Compound & Symmetry & Case & Functional & Cell parameter a [Å] & Cell length c [Å] & Average nearest-neighbor distance at the 6-coordinate dopant site [Å] & Relative variation of the volume per atom [%] \\
\hline
MgLa2SiO6 & R-3, #148 & Ga at the Si position, substitution level 1/4 & r²SCAN & 5.456 & 13.20 & 1.947 & 2.547 \\